Simulation summary

compound; space group; theory; shear modulus G [GPa]; modulus of elasticity [GPa]
ZrCo₃; Cmcm, #63; r2SCAN; 62; 165